We ran PBE+D3(BJ) on tetragonal F2Rb4Se2Sr (P4/mmm) and found that its enthalpy of formation is -1.62 eV atom⁻¹.

When hexagonal LaPtSb (P-6m2) is calculated with DFT-PBE, the enthalpy of formation is -1.17 eV atom⁻¹.

When rhombohedral PbSe2Sn (R-3m) is calculated with r2SCAN+rVV10, the enthalpy of formation is -0.55 eV atom⁻¹.

When PbFe2TiO6 (R3) is calculated with PW91 (remark: doubtful: it includes the strain energy of another functional's geometry), the enthalpy of formation is -1.84 eV atom⁻¹.

We ran PBE+D3(BJ) on tetragonal CCa4I4 (I4/mmm) and found that its enthalpy of formation is -1.18 eV atom⁻¹.

We ran PW91 on monoclinic Al2NiRh (C2/m) and found that its enthalpy of formation is -0.57 eV atom⁻¹.

We ran PET-OMat-S (machine-learned potential) on ZnGeN2 (P-6m2) (remark: doubtful: it includes the strain energy of another functional's geometry) and found that its enthalpy of formation is 0.66 eV atom⁻¹.

When hexagonal Sn2W (P6222) is calculated with PET-OMAD-S (machine-learned potential), the enthalpy of formation is 0.41 eV atom⁻¹.

We ran DFT-r2SCAN on InAl5As6 (Pmm2) and found that its enthalpy of formation is -0.59 eV atom⁻¹.

We ran DFT-PBEsol on orthorhombic Al2LaNi (Cmmm) and found that its enthalpy of formation is -0.52 eV atom⁻¹.

We ran DFT-PBE on rhombohedral Li6NaSc (R-3m) (remark: doubtful: it includes the strain energy of another functional's geometry) and found that its enthalpy of formation is 0.14 eV atom⁻¹.

When YSc2P3 (P4/mmm) is calculated with DFT-PBEsol (remark: doubtful: it includes the strain energy of another functional's geometry), the enthalpy of formation is -1.56 eV atom⁻¹.

We ran PET-OMAD-S (machine-learned potential) on trigonal MgTe3Zn2 (P3m1) and found that its enthalpy of formation is -0.53 eV atom⁻¹.

We ran TPSS on SnTiO2 (P-6) (remark: doubtful: it includes the strain energy of another functional's geometry) and found that its enthalpy of formation is -1.79 eV atom⁻¹.

We ran DFT-PBEsol on trigonal MoReS3Se (P3m1) (remark: doubtful: it includes the strain energy of another functional's geometry) and found that its enthalpy of formation is -0.62 eV atom⁻¹.

When Ga2TeS (Fmmm) is calculated with DFT-PBEsol, the enthalpy of formation is -0.30 eV atom⁻¹.